{"formula": "Ti5C2N3", "sg": "R-3m", "xc": "MACE-MPA-0 (machine-learned potential)", "bulk modulus B [GPa]": 279}
{"formula": "AsNbO4", "sg": "Cmmm", "xc": "PET-OMat-S (machine-learned potential)", "bulk modulus B [GPa]": 145}
{"formula": "BAlNAs", "sg": "Pmc2_1", "xc": "PBEsol", "bulk modulus B [GPa]": 150}
{"formula": "S", "sg": "P3_121", "xc": "PET-OMat-S (machine-learned potential)", "bulk modulus B [GPa]": 6, "measured": "S (orthorhombic, Fddd): bulk modulus = 7.61 GPa"}
{"formula": "Hf3Sr2BaO9", "sg": "Cmmm", "xc": "MACE-MPA-0 (machine-learned potential)", "bulk modulus B [GPa]": 162}
{"formula": "Heusler LiAg2In", "sg": "Fm-3m", "xc": "PBEsol", "bulk modulus B [GPa]": 76}
{"formula": "ordered GaP0.5As0.5", "sg": "Pmn2_1", "case": "lattice parameters set to In2PAs values", "xc": "PET-OMat-S (machine-learned potential)", "bulk modulus B [GPa]": 17}
{"formula": "CdLi6O4", "sg": "P4_2/nmc", "xc": "MACE-MPA-0 (machine-learned potential)", "bulk modulus B [GPa]": 81}
{"formula": "CSi7", "sg": "I-42m", "xc": "PET-MAD-S 1.6 (machine-learned potential)", "bulk modulus B [GPa]": 107}
{"formula": "rocksalt VC", "sg": "Fm-3m", "xc": "PBE", "bulk modulus B [GPa]": 304}
{"formula": "ZrSi5N8", "sg": "R-3m", "xc": "SevenNet-l3i5+D3(BJ) (machine-learned potential)", "bulk modulus B [GPa]": 270}
{"formula": "Ag7InO4", "sg": "P2/m", "xc": "SevenNet-l3i5 (machine-learned potential)", "bulk modulus B [GPa]": 38}